| compound | space group | case | method | remark | result |
|---|---|---|---|---|---|
| Hf2Al | I4/mcm | - | HSE06 hybrid DFT | - | mean density of states in a window of roughly ±0.4 eV centred on EF 0.748 states/eV per atom |
| SnTi₄GeAs₂Te₄ | I-42m | at 1.5 GPa | DFT-LDA | - | mean density of states in a window of roughly ±0.4 eV centred on EF 0.504 states/eV per atom |
| La-Ru-Co compound LaRuCo₂ | C2/m | - | AM05 | - | mean density of states in a window of roughly ±0.4 eV centred on EF 1.151 states/eV per atom; near-EF spin polarization -30.95 %; largest local magnetic moment (spin contribution) 1.088 Bohr magnetons |
| CuZnLi₂Fr₂Po₄ | C222 | - | mBEEF | - | mean density of states in a window of roughly ±0.4 eV centred on EF 0.435 states/eV per atom |
| Ta-Ni-Pt compound Ta₃NiPt | Fmm2 | - | HSE06 hybrid DFT | - | mean density of states in a window of roughly ±0.4 eV centred on EF 0.552 states/eV per atom; formation energy referenced to the I4/mmm phases of Ta₃Ni₂ and Ta₃Pt₂ -14.52 meV atom⁻¹ |
| ordered Ba₀.₅Ca₀.₅Si₂ | C222₁ | - | SCAN | - | mean density of states in a window of roughly ±0.4 eV centred on EF 0.169 states/eV per atom |
| indium gallium telluride InGa₂Te₂ | Cm | - | r2SCAN+SOC | - | mean density of states in a window of roughly ±0.4 eV centred on EF 0.306 states/eV per atom |
| Fe-Co-Ni-Pd compound Fe₆Co₄NiPd | C2/m | - | r2SCAN meta-GGA | doubtful: it relaxed to a cell whose proportions differ from the given one's by over 8% | mean density of states in a window of roughly ±0.4 eV centred on EF 0.756 states/eV per atom; near-EF spin polarization -64.28 %; largest local magnetic moment (spin contribution) 3.143 Bohr magnetons |
| Pt-Ag-Ti-Cu compound Pt₄AgTi₃Cu₂ | Pmmm | - | optB88-vdW | - | mean density of states in a window of roughly ±0.4 eV centred on EF 0.673 states/eV per atom |
| V₄Ta₂ZrHfGe₄ | I4mm | - | r2SCAN meta-GGA | - | mean density of states in a window of roughly ±0.4 eV centred on EF 0.445 states/eV per atom |
| Hf-Ta-Ti-Ir compound Hf₃TaTi₆Ir₂ | R3m | - | GGA-PBEsol | - | mean density of states in a window of roughly ±0.4 eV centred on EF 1.097 states/eV per atom; modulus of rigidity (Hill average) 63.54 GPa; polycrystalline Young's modulus (Hill) 168.4 GPa; highest Γ-point phonon frequency of the simulation cell 377.6 1/cm; formation energy referenced to the R-3m phases of Ta₂Ti₃Ir and Hf₂Ti₃Ir 1.154 meV atom⁻¹; Poisson's ratio (Hill) 0.325 |
| Zr4V4SiGe3 | I4mm | - | r2SCAN+SOC | - | mean density of states in a window of roughly ±0.4 eV centred on EF 0.472 states/eV per atom |
| indium telluride In₃Te₂ | C2/m | - | HSE06 hybrid DFT | - | mean density of states in a window of roughly ±0.4 eV centred on EF 0.291 states/eV per atom |
| Ag2P2O7 | C2/m | +2.25% shear strain between [001] and [010] | GGA-PBEsol | - | mean density of states in a window of roughly ±0.4 eV centred on EF 0.304 states/eV per atom; E_strained − E_unstrained 0.807 meV atom⁻¹; shear stress τ 0.887 GPa |
| Ba-Cu-In compound BaCu₂In | Pmma | - | DFT-LDA | - | mean density of states in a window of roughly ±0.4 eV centred on EF 0.586 states/eV per atom |
| ordered Ta₁.₅Nb₂.₅Pt | Amm2 | - | HSE06 hybrid DFT | - | mean density of states in a window of roughly ±0.4 eV centred on EF 0.837 states/eV per atom; formation energy referenced to the Fmmm phases of Nb₄Pt and Ta₄Pt 0.715 meV atom⁻¹ |
| CrBaSO | P2₁/m | - | GGA-PBEsol | - | mean density of states in a window of roughly ±0.4 eV centred on EF 0.656 states/eV per atom; highest Γ-point phonon frequency of the simulation cell 646.2 1/cm; largest local magnetic moment (spin contribution) 2.192 Bohr magnetons |
| In₆N₃PAs₂ | P31m | at 2 GPa | r2SCAN meta-GGA | - | mean density of states in a window of roughly ±0.4 eV centred on EF 0.124 states/eV per atom |
| Mo3SnS7Te | P3m1 | +1% uniaxial strain along [1-100] | OFR2 | - | mean density of states in a window of roughly ±0.4 eV centred on EF 0.092 states/eV per atom |
| Zr-Ag-Ga compound Zr₄AgGa | I422 | - | r2SCAN meta-GGA | - | mean density of states in a window of roughly ±0.4 eV centred on EF 1.080 states/eV per atom |
| vanadium germanide VGe₂ | P6₂22 | - | r2SCAN meta-GGA | - | mean density of states in a window of roughly ±0.4 eV centred on EF 0.494 states/eV per atom |
| Sc3CoNiZn | I4/mmm | - | r2SCAN meta-GGA | doubtful: the cells may be in different spin or electronic states, so their differences needn't come from the stated change | mean density of states in a window of roughly ±0.4 eV centred on EF 0.629 states/eV per atom; highest Γ-point phonon frequency of the simulation cell 278.3 1/cm; formation energy referenced to the P4/mmm phases of Sc₃Co₂Zn and Sc₃Ni₂Zn 40.96 meV atom⁻¹ |
| rhombohedral Sb | R-3m | - | vdW-DF | doubtful | mean density of states in a window of roughly ±0.4 eV centred on EF 0.142 states/eV per atom |
| SnPbW2S8 | P1 | - | HSE06 hybrid DFT | - | mean density of states in a window of roughly ±0.4 eV centred on EF 0.285 states/eV per atom |